{"formula": "In at the Σ9 (114)[1-10] symmetric tilt grain boundary in bcc Mo", "case": "one solute atom per 0.84 nm²", "xc": "PBEsol", "remark": "the same calculation in r2SCAN missed its lab check", "segregation energy from a substitutional site in bulk Mo (negative if bound) (most stable site) [eV]": -1.41}